PBEsol on HSE06 geometries run on wurtzite aluminum nitride, Re_Al, charge +2, spin 1, about C3v symmetry, nucleus: Al with 4 N at 1.85 to 1.97 Å, 3.05 Å from the atom with the most spin, mean of 3 alike finished: aluminum-27 nuclear quadrupole coupling eQV_zz/h = 10.1 MHz, ∫(ρ↑ − ρ↓) dV over the atom's Voronoi cell = 0.014 electrons